Calculated properties

Q: What does DFT (LDA) give for wz-AlN:Ca,Ti with 25% Ca and 25% Ti as percentages of all cation sites (cell and ions relaxed to zero stress, single Al$_{24}$Ca$_{12}$Ti$_{12}$N$_{48}$ SQS cell) (remark: the same calculation in r2SCAN+rVV10 missed its lab check)?
A: The optical dielectric constant normal to the c-axis is 6.01 and the ion-clamped dielectric constant parallel to c is 6.17.

Q: What does DFT-PBEsol give for wz-AlN:Zn,Ti with 16.7% Zn and 16.7% Ti as percentages of all cation sites ((0001) epitaxial film, -1% biaxial strain, alloy modeled by one Al$_{32}$Zn$_8$Ti$_8$N$_{48}$ SQS) (remark: the same calculation in r2SCAN+rVV10 missed its lab check)?
A: The optical dielectric constant normal to the c-axis is 5.79 and the ion-clamped dielectric constant parallel to c is 6.16.

Q: What does DFT-PBEsol give for wurtzite AlN with Zn on 16.7% of the cation sites and Zr on 16.7% of the cation sites ((0001) film at 0% biaxial strain, one quasi-random Al32Zn8Zr8N48 cell) (remark: the same calculation in r2SCAN+rVV10 missed its lab check)?
A: The optical dielectric constant normal to the c-axis is 5.75 and the ion-clamped dielectric constant parallel to c is 5.99.

Task: estimate the DFT-PBEsol result for wz-GaN:Zn,Sn with 8.33% Zn and 8.33% Sn as percentages of all cation sites (cell and ions relaxed to zero stress, single Ga$_{40}$Zn$_4$Sn$_4$N$_{48}$ SQS cell) (remark: the same calculation in r2SCAN+rVV10 missed its lab check).
Answer: optical dielectric constant normal to the c-axis 6.35 and ion-clamped dielectric constant parallel to c 6.64

Task: estimate the r2SCAN+rVV10 result for wz-AlN:Ca,Zr with 8.33% Ca and 8.33% Zr as percentages of all cation sites (cell and ions relaxed to zero stress, single Al$_{40}$Ca$_4$Zr$_4$N$_{48}$ SQS cell) (remark: this method missed its lab check).
Answer: optical dielectric constant normal to the c-axis 4.68 and ion-clamped dielectric constant parallel to c 4.90

Q: What does DFT-r2SCAN give for Al$_{0.75}$Sc$_{0.25}$N (wurtzite), Hf content 6.25% of cation sites, compensating cation vacancies 2.08% of cation sites (cell and ions relaxed to zero stress, single Al$_{32}$Sc$_{12}$Hf$_3$N$_{48}$ SQS cell) (remark: the same calculation in r2SCAN+rVV10 missed its lab check)?
A: The optical dielectric constant normal to the c-axis is 4.96 and the ion-clamped dielectric constant parallel to c is 5.26.

Q: What does DFT (LDA) give for In-doped wurtzite AlN with In on 41.7% of cation sites (cell and ions relaxed to zero stress, single Al$_{28}$In$_{20}$N$_{48}$ SQS cell) (remark: the same calculation in r2SCAN+rVV10 missed its lab check)?
A: The optical dielectric constant normal to the c-axis is 5.59 and the ion-clamped dielectric constant parallel to c is 5.87.

Task: estimate the DFT (LDA) result for wurtzite AlN with Ga on 16.7% of the cation sites (stress-free, one quasi-random Al40Ga8N48 cell) (remark: the same calculation in r2SCAN+rVV10 missed its lab check).
Answer: optical dielectric constant normal to the c-axis 4.63 and ion-clamped dielectric constant parallel to c 4.83